Computed values

| compound | symmetry | system | functional | result |
|---|---|---|---|---|
| rhombohedral Ag$_2$InGaO$_4$ | R$\bar{3}$m | wavelength: 355, thickness: 2000, diameter: 80, bias: 5, gap: HSE06, bands: semilocal | HSE06, with r2SCAN's spin-orbit correction | calculated band gap in the photodiode 1.71 eV |
| tetragonal La$_2$O | P4/mmm | - | rev-vdW-DF2 | volume 22.6 Å³ per atom |
| monoclinic BaW$_3$O$_{10}$ | P2$_1$/c | - | HSE06, on the structure from r2SCANh | electronic permittivity in HSE06 3.81 |
| tetragonal Mg$_2$HgZnS$_4$ | I$\bar{4}$2m | - | DFT (r2SCAN) | density 4.07 g/cm³; energy above competing phases 29 meV/atom; cohesive energy 3.26 eV/atom |
| orthorhombic Mg$_3$ZnS$_4$ | Pmn2$_1$ | - | DFT (r2SCAN) | volume 21.8 Å³ per atom |
| orthorhombic VFe$_2$AlB$_4$ | Pmmm | - | DFT (r2SCAN) | volume 8.6 Å³ per atom |
| monoclinic CsHg$_2$Br$_5$ | P2$_1$/m | - | r2SCAN+rVV10 | density 5.75 g/cm³; energy above competing phases -2 meV/atom; cohesive energy 2.16 eV/atom |
| monoclinic Na$_2$BeSiO$_4$ | P2$_1$/c | - | DFT (r2SCAN) | lattice thermal conductivity along a at 300 K by the Boltzmann equation in r2SCAN 4.77 W/(m K); lattice thermal conductivity along b at 300 K by the Boltzmann equation in r2SCAN 4.22 W/(m K); lattice thermal conductivity along c at 300 K by the Boltzmann equation in r2SCAN 4.04 W/(m K); free path beyond which half of the heat is carried at 300 K by the Boltzmann equation in r2SCAN 25.5 nm; mean lattice thermal conductivity with one isotope of each element at 300 K by the Boltzmann equation in r2SCAN 4.35 W/(m K); share of the heat-carrying phonons' scattering that is by four-phonon collisions at 300 K by the Boltzmann equation in r2SCAN 12.5 % |
| cubic LiSc$_3$O$_4$ | Pm$\bar{3}$m | - | DFT (r2SCAN) | density 4.12 g/cm³; energy above competing phases 17 meV/atom; cohesive energy 6.34 eV/atom; states at Fermi level 0.20 per eV per atom |
| orthorhombic GdTiO$_3$ | - | - | DFT (r2SCAN) | volume 11.7 Å³ per atom |
| orthorhombic Rb$_2$VO$_3$ | Cmce | - | r2SCANh | calculated least direct gap 2.04 eV; density 3.86 g/cm³; energy above competing phases 47 meV/atom |
| MnTi2F9 | Cc | - | r2SCAN+U | density 3.18 g/cm³; energy above competing phases 22 meV/atom |